Q: What does WC give for Sr2HfPbO6 (P4/mmm)?
A: The calculated smallest direct gap is 1.109 eV.